Calculated properties

- a free-standing (101) film of 6 cation layers cut from tetragonal (P42/nmc) ZrO2, indexed on a 3.6 × 3.6 × 5.2 Å cell, 1×2 cell, bare, doped with 1 Si for Zr per 91 Å² cell, dopants in the middle layers: r2SCAN+rVV10 (remark: not checked against measurements) average bond-vector change from doping in the 1-from-surface cation layer, both-face mean 0.08 angstrom, average bond-vector change from doping in the 2-from-surface cation layer, both-face mean 0.10 angstrom, average bond-vector change from doping in the 3-from-surface cation layer, both-face mean 0.14 angstrom
- vacuum-separated HfO2 (-111) slab containing 6 cation layers and constructed from the monoclinic structure (space group P21/c), adsorbate 2 H2O on each face, 2 La on Hf site(s) and 1 O vacancy per 44 Å² surface cell, dopants in the second cation layer from a face: r2SCAN+rVV10 (remark: not checked against measurements) average bond-vector change from doping in cation layer 1, counting from the doped side 0.51 angstrom, average bond-vector change from doping in cation layer 2, counting from the doped side 0.55 angstrom, average bond-vector change from doping in cation layer 3, counting from the doped side 0.15 angstrom, average bond-vector change from doping in cation layer 4, counting from the doped side 0.06 angstrom, average bond-vector change from doping in cation layer 5, counting from the doped side 0.03 angstrom, average bond-vector change from doping in cation layer 6, counting from the doped side 0.02 angstrom
- substrate-free film of 6 cation layers cut parallel to (10-10) from a wurtzite-type AlN crystal (P63mc), 3×2 cell, bare, 1 In_Al per 92 Å² cell, dopants in the outermost cation layer: r2SCAN+rVV10 (remark: not checked against measurements) average bond-vector change from doping in cation layer 1, counting from the doped side 0.07 angstrom, average bond-vector change from doping in cation layer 2, counting from the doped side 0.02 angstrom, average bond-vector change from doping in cation layer 3, counting from the doped side 0.00 angstrom, average bond-vector change from doping in cation layer 4, counting from the doped side 0.00 angstrom, average bond-vector change from doping in cation layer 5, counting from the doped side 0.00 angstrom, average bond-vector change from doping in cation layer 6, counting from the doped side 0.00 angstrom
- T-phase (P42/nmc) Hf0.5Zr0.5O2 (101) film with 6 layers of metal ions and vacuum on both sides, indexed on a 3.6 × 3.6 × 5.2 Å cell, Hf and Zr in alternate planes, 1×2 cell, bare, doped with 2 La for Hf and 1 O vacancy per 90 Å² cell, dopants in the second cation layer at the face with the lower vacuum level before doping: r2SCAN+rVV10 (remark: not checked against measurements) mean change on doping in the bond vectors of cation layer 1, counted from the face with the higher vacuum level before doping 0.04 angstrom, mean change on doping in the bond vectors of cation layer 2, counted from the face with the higher vacuum level before doping 0.04 angstrom, mean change on doping in the bond vectors of cation layer 3, counted from the face with the higher vacuum level before doping 0.06 angstrom, mean change on doping in the bond vectors of cation layer 4, counted from the face with the higher vacuum level before doping 0.14 angstrom, mean change on doping in the bond vectors of cation layer 5, counted from the face with the higher vacuum level before doping 0.33 angstrom, mean change on doping in the bond vectors of cation layer 6, counted from the face with the higher vacuum level before doping 0.49 angstrom
- free-standing (001) slab of polar orthorhombic (Pca21) ZrO2 with 6 cation layers, polarization along the c axis, 1×2 cell, 2 added OH⁻ ions on the positive face and 2 added H⁺ ions on the negative face, 1 Sn_Zr in the 53 Å² cell, dopants in the middle layers: r2SCAN+rVV10 (remark: not checked against measurements) average bond-vector distortion on doping, cation layer 1 counted from the P⁺ face 0.02 angstrom, average bond-vector distortion on doping, cation layer 2 counted from the P⁺ face 0.04 angstrom, average bond-vector distortion on doping, cation layer 3 counted from the P⁺ face 0.08 angstrom, average bond-vector distortion on doping, cation layer 4 counted from the P⁺ face 0.03 angstrom, average bond-vector distortion on doping, cation layer 5 counted from the P⁺ face 0.02 angstrom, average bond-vector distortion on doping, cation layer 6 counted from the P⁺ face 0.01 angstrom
- a free-standing (001) film of 6 cation layers cut from polar orthorhombic (Pca21) HfO2, polar axis c, 1×2 cell, with 2 × (OH⁻ added on the positive face and H⁺ added on the negative face), doped with 2 Lu for Hf and 1 O vacancy per 52 Å² cell, dopants in the outermost cation layer at the polarization's negative face: r2SCAN+rVV10 (remark: not checked against measurements) average bond-vector distortion on doping, cation layer 1 counted from the P⁺ face 0.00 angstrom, average bond-vector distortion on doping, cation layer 2 counted from the P⁺ face 0.01 angstrom, average bond-vector distortion on doping, cation layer 3 counted from the P⁺ face 0.02 angstrom, average bond-vector distortion on doping, cation layer 4 counted from the P⁺ face 0.06 angstrom, average bond-vector distortion on doping, cation layer 5 counted from the P⁺ face 0.24 angstrom, average bond-vector distortion on doping, cation layer 6 counted from the P⁺ face 0.79 angstrom
- a free-standing (001) film of 6 cation layers cut from monoclinic (P21/c) HfO2, 2×1 cell, bare, doped with 2 Al for Hf and 1 O vacancy per 53 Å² cell, dopants in the middle layers: r2SCAN+rVV10 (remark: not checked against measurements) average bond-vector change from doping in the 1-from-surface cation layer, both-face mean 0.06 angstrom, average bond-vector change from doping in the 2-from-surface cation layer, both-face mean 0.10 angstrom, average bond-vector change from doping in the 3-from-surface cation layer, both-face mean 0.41 angstrom
- a free-standing (111) film of 6 cation layers cut from polar orthorhombic (Pca21) Hf0.5Zr0.5O2, polar axis c, Hf and Zr in alternate planes, with 1 × (OH⁻ added on the positive face and H⁺ added on the negative face), doped with 1 Ti for Hf per 45 Å² cell, dopants in the middle layers: r2SCAN+rVV10 (remark: not checked against measurements) average bond-vector distortion on doping, cation layer 1 counted from the P⁺ face 0.01 angstrom, average bond-vector distortion on doping, cation layer 2 counted from the P⁺ face 0.01 angstrom, average bond-vector distortion on doping, cation layer 3 counted from the P⁺ face 0.04 angstrom, average bond-vector distortion on doping, cation layer 4 counted from the P⁺ face 0.07 angstrom, average bond-vector distortion on doping, cation layer 5 counted from the P⁺ face 0.04 angstrom, average bond-vector distortion on doping, cation layer 6 counted from the P⁺ face 0.01 angstrom
- free-standing (100) slab of polar orthorhombic (Pca21) ZrO2 with 6 cation layers, lutetium substituted for zirconium in the second cation layer, 2 Lu and 1 oxygen vacancy per 51 Å² (1×2) cell, bare surfaces, polar axis along c: r2SCAN+rVV10 (remark: not checked against measurements; the doped film is only metastable) average bond-vector change from doping in cation layer 1, counting from the doped side 0.42 angstrom, average bond-vector change from doping in cation layer 2, counting from the doped side 0.35 angstrom, average bond-vector change from doping in cation layer 3, counting from the doped side 0.11 angstrom, average bond-vector change from doping in cation layer 4, counting from the doped side 0.04 angstrom, average bond-vector change from doping in cation layer 5, counting from the doped side 0.02 angstrom, average bond-vector change from doping in cation layer 6, counting from the doped side 0.01 angstrom
- vacuum-separated ZrO2 (001) slab containing 6 cation layers and constructed from the monoclinic structure (space group P21/c), 2×1 cell with bare faces: 2 Al substituted for Zr, 1 V_O, 54 Å² cell, dopant layer = 2nd cation layer from the surface: r2SCAN+rVV10 (remark: not checked against measurements) average bond-vector change from doping in cation layer 1, counting from the doped side 0.26 angstrom, average bond-vector change from doping in cation layer 2, counting from the doped side 0.63 angstrom, average bond-vector change from doping in cation layer 3, counting from the doped side 0.33 angstrom, average bond-vector change from doping in cation layer 4, counting from the doped side 0.06 angstrom, average bond-vector change from doping in cation layer 5, counting from the doped side 0.03 angstrom, average bond-vector change from doping in cation layer 6, counting from the doped side 0.02 angstrom
- free-standing (100) slab of polar orthorhombic (Pca21) ZrO2 with 6 cation layers, polar axis along c, 1×2 cell, no passivation, 1 Zr replaced by La with 1 interstitial H per 51 Å² cell, dopants in the first cation layer: r2SCAN+rVV10 (remark: not checked against measurements; the doped film is only metastable) average bond-vector change from doping in cation layer 1, counting from the doped side 0.33 angstrom, average bond-vector change from doping in cation layer 2, counting from the doped side 0.11 angstrom, average bond-vector change from doping in cation layer 3, counting from the doped side 0.03 angstrom, average bond-vector change from doping in cation layer 4, counting from the doped side 0.01 angstrom, average bond-vector change from doping in cation layer 5, counting from the doped side 0.01 angstrom, average bond-vector change from doping in cation layer 6, counting from the doped side 0.01 angstrom